Simulation summary

Crystal; Case; Functional; Remark; Result
clean W(110) surface; "reaction HfCl4 → HfCl3* + Cl* at a full inhibitor layer of benzoic acid (bound by PhCOOH → C7H5O2* + ½ H2; 2.0 per nm²), in-plane cell area 1.48 nm², pressure of the gas 10 Pa"; transition-state theory on r2SCAN+rVV10; "not checked against measurements; from a constrained structure, not a true saddle; no saddle was found; the inhibitors move aside, over an unknown barrier; with estimated vibrations"; log10 of the forward turnover frequency in s⁻¹ at 250 °C, neglecting the reverse reaction 4.1
OH-terminated amorphous HfO₂ (6.7 OH nm⁻²); "reaction [CHO2]* + HfCl4 → Cl* + [CHO2]HfCl3* at a full inhibitor layer of HCOOH (bound by HCOOH + OH* → CHO2* + H2O; 6.7 per nm²), in-plane cell area 1.19 nm², pressure of the gas 10 Pa"; transition-state theory on rev-vdW-DF2//r2SCAN+rVV10; "not checked against measurements; from a constrained structure, not a true saddle; no saddle was found; one patch of a glass that a learned potential made; with estimated vibrations"; log10 of the forward turnover frequency in s⁻¹ at 250 °C, neglecting the reverse reaction 2.5
OH-terminated amorphous Ta₂O₅ (4.7 OH nm⁻²); "reaction [C6H6N]* + MoCl5 → Cl* + [C6H6N]MoCl4* at a full inhibitor layer of aniline (bound by aniline + OH* → C6H6N* + H2O; 3.9 per nm²), in-plane cell area 1.27 nm², pressure of the gas 10 Pa"; transition-state theory on HSE06-D3(BJ)//r2SCAN+rVV10; "not checked against measurements; from a constrained structure, not a true saddle; its electronic state is in doubt; one patch of a glass that a learned potential made; the adsorbed precursor is ionized, so this holds only at about one per cell; the slab has a lower form; the top may be a constrained point on the way into the layer; the top of the way in, as none of the reaction's own was located; with estimated vibrations"; log10 of the forward turnover frequency in s⁻¹ at 400 °C, neglecting the reverse reaction 2.0
clean Mo(110) surface; "reaction [C7H5O2]* + MoCl5 → Cl* + [C7H5O2]MoCl4* at a full inhibitor layer of benzoic acid (bound by PhCOOH → C7H5O2* + ½ H2; 2.0 per nm²), in-plane cell area 1.54 nm², pressure of the gas 10 Pa"; transition-state theory on rev-vdW-DF2//r2SCAN+rVV10; "not checked against measurements; a higher saddle may lie on the way; no saddle was found; the products lie above the transition state; with estimated vibrations"; log10 of the forward turnover frequency in s⁻¹ at 400 °C, neglecting the reverse reaction 4.1
amorphous MoO₃ with an OH density of 4.1 nm⁻², as a model of native Mo oxide; "reaction Ru(EtCp)2 → C14H17Ru* + H* (by C-H scission; Ru(EtCp)2 = bis(ethylcyclopentadienyl)ruthenium) at a full inhibitor layer of 3-hexyne (bound by hexyne + H* → C6H11*; 2.7 per nm²), in-plane cell area 1.46 nm², pressure of the gas 10 Pa"; transition-state theory on HSE06-D3(BJ)//r2SCAN+rVV10; "not checked against measurements; a higher saddle may lie on the way; no saddle was found; one patch of a glass that a learned potential made; the products lie above the transition state; with estimated vibrations"; log10 of the forward turnover frequency in s⁻¹ at 250 °C, neglecting the reverse reaction 1.8
clean (100)-oriented TiN surface; "reaction [C4H7O2]* + MoO2Cl2 → Cl* + [C4H7O2]MoO2Cl* at a full inhibitor layer of butanoic acid (bound by nPrCOOH → C4H7O2* + ½ H2; 5.6 per nm²), less one molecule per cell,, in-plane cell area 1.78 nm², pressure of the gas 10 Pa"; transition-state theory on rev-vdW-DF2//r2SCAN+rVV10; "not checked against measurements; from a constrained structure, not a true saddle; no saddle was found; the adsorbed precursor is ionized, so this holds only at about one per cell; with estimated vibrations"; log10 of the forward turnover frequency in s⁻¹ at 400 °C, neglecting the reverse reaction 1.6